Computed values

At the optB88-vdW//rev-vdW-DF2 level, AlFI₂ on Al-terminated NiAl(100) (remark: the same calculation in rev-vdW-DF2 missed its lab check on binding energies) shows a ΔG of adsorption at 200 °C and a pressure of 10 Pa, harmonic adsorbate model of -1.71 eV, a ΔG of adsorption at 300 °C and a pressure of 10 Pa, harmonic adsorbate model of -1.45 eV and a ΔG of adsorption at 400 °C and a pressure of 10 Pa, harmonic adsorbate model of -1.19 eV.
At the r²SCAN+rVV10 level, an isolated Zr adatom at the A step of stepped Re(0001) (square microfacet) shows a d_NN(Re) at the step foot of 2.62 angstrom, a Bader atomic charge at the step foot of 1.23 e and an absolute Hirshfeld spin moment at the foot of the step of 0.00 Bohr magnetons.
At the ωB97M-V/SMD//B3LYP-D4 level, aqueous-phase Si–N bond scission by HF + H₃O⁺ in the SiCN model cluster SiF₃-NHSi(CH₃)₃ (associative mechanism, 3 additional explicit waters, preformed etchant complex at 1 mol/L) (remark: this method missed its lab check; no saddle was found, so a constrained structure stands in for it) shows a Gibbs free energy difference ΔG at 25 °C of transition state 1 (Si-F formation accompanied by H transfer) with respect to the sum of the isolated reactants of 41.9 kJ/mol.
According to B3LYP-D4/C-PCM, the second transition state in the aqueous cleavage of the Si-O bond of Si-OH at a corner of the cube Si8O12, whose other corners bear H (a cluster model of SiO2) by HF (3 further explicit waters, etchant at 1 mol/L, associative path; at this point: 2 H transfers) has an interatomic distance r(Si-O) for the bond to the departing group of 1.671 angstrom and an unsigned wavenumber of the imaginary mode of 276 cm^-1.
At the binary-encounter-Bethe (BEB) theory on G0W0 levels//ωB97X-D3(BJ) level, gaseous SnF(NH2)2 (name: diamidofluorotin) (remark: not checked against measurements) shows an electron-impact ionization rate constant (Maxwellian EEDF, T_e = 2 eV) of 3.2e-16 m³/s, an electron-impact ionization rate constant (Maxwellian EEDF, T_e = 3 eV) of 2.4e-15 m³/s, an electron-impact ionization rate constant (Maxwellian EEDF, T_e = 5 eV) of 1.5e-14 m³/s and an electron-impact ionization rate constant (Maxwellian EEDF, T_e = 10 eV) of 7.3e-14 m³/s.
According to r²SCAN with half a core hole, a random O atom in amorphous In-Ga-Zn oxide (In:Ga:Zn = 1:4:1) (defect-free) (remark: such values missed their lab check; a learned potential made the glass) has an O K-edge XANES onset at 0.25 Mb (mean of the 3 sites with 3 Ga and 1 Zn nearest neighbours, broadened by 1 eV, energy scale aligned to the measured ZnO peak) of 532.82 eV, an O K-edge XANES onset at 0.25 Mb (mean of the 15 sites with 1 In and 2 Ga nearest neighbours, broadened by 1 eV, energy scale aligned to the measured ZnO peak) of 532.29 eV, a site-averaged O K-edge XANES onset energy (3 sites with 1 In, 2 Ga, and 1 Zn nearest neighbors, 0.25 Mb cross-section criterion, 1 eV broadening, energy scale aligned with the measured ZnO peak) of 532.76 eV, a site-averaged O K-edge XANES onset energy (4 sites with 1 In, 1 Ga, and 1 Zn nearest neighbors, 0.25 Mb cross-section criterion, 1 eV broadening, energy scale aligned with the measured ZnO peak) of 531.91 eV, a centroid of the O K-edge X-ray absorption spectrum between 528 and 548 eV, broadened by 1 eV, aligned to the experimental peak of ZnO and averaged over 64 sites of 539.12 eV and a centre of gravity of the oxygen K-edge X-ray absorption from 528 to 548 eV, with 1 eV broadening and the energy scale set by the measured ZnO peak, smallest of 64 site values of 538.60 eV.
At the r²SCAN+rVV10 level, the etch step COF2(g) → COF (on 1 Al and 1 O) + F (on 1 Al), with the surface's Al-Al, Al-O and Al-O parted (COF2 breaking its C-F bond) on clean (0001) face of α-phase Al₂O₃ (1.37 nm² surface cell) shows a change in outward dipole moment per cell from the initial surface to the adsorbed products of -0.42 e Å.
According to HSE06 on r²SCAN geometries, an O atom (bonded to 2 Ga and 1 Zn; 3.88 Å from the defect) at interstitial H (charge -1; as a hydroxyl; nearest metals Ga at 2.3 Å, Ga at 2.4 Å, Ga at 2.6 Å, Zn at 2.7 Å and Ga at 3.1 Å) in a-GaZnO (Ga:Zn = 5:1) (remark: such values missed their lab check; a learned potential made the glass; metals trap two of the electrons) has a ¹⁷O quadrupolar coupling constant C_Q of 6.00 MHz.
According to HSE06, the vacancy–Mn complex (VGa–MnGa) in wurtzite gallium nitride (space group P6₃mc, hexagonal) (charge -3, spin 2, about Cs symmetry, nucleus: Ga with 4 N at 1.92 to 1.96 Å, 3.24 Å from the atom with the most spin, mean of 2 alike) (remark: may be spin-contaminated; the isotropic part lacks core polarization) has a ⁶⁹Ga isotropic hyperfine coupling of 10.7 MHz and a b(⁶⁹Ga) (axial hf term, A∥ = a + 2b) of 0.63 MHz.
According to r²SCAN on HSE06 geometries, the O–Si complex (Oᵢ–Si_Hf) in HZO (HfZrO₄) (space group Pc, monoclinic) (polar orthorhombic phase, Hf and Zr in alternate (001) planes, charge +1, spin 1/2, about C1 symmetry, nucleus: Zr with 7 O at 2.03 to 2.31 Å, 2.91 Å from the atom with the most spin) (remark: this charge is never the stable one) has a ⁹¹Zr quadrupole coupling constant C_Q of -43.4 MHz and a Voronoi atomic spin population ρ of 0.001 electrons.
At the r²SCAN+rVV10 level, an As substitutional on Se (AsSe) in rhombohedral bismuth selenide (space group R3̄m, rhombohedral) (Wyckoff position 6c, coordinated by 3 Bi at an average distance of 2.85 Å) shows a net atomic charge of As from Bader analysis, defect charge state +5 of 0.53 e and a net atomic charge of As from Bader analysis, defect charge state -1 of -0.48 e.
At the rev-vdW-DF2 level, an ordered monolayer of the amine C6H7N (R-NH2 → RNH2*, R = phenyl) on uncovered (110) surface of GeO₂ with the rutile structure (3.74 molecules/nm², 2 per cell) (remark: not checked against measurements; sensitive to the slab's thickness; not every molecule is bonded to the surface) shows a ΔE_rxn per molecule (vs uncoated surface + gas, negative if favourable) of -1.61 eV and a SAM formation energy per area vs the unfunctionalized surface and gas-phase precursor (favorable when negative) of -6.0 eV/nm².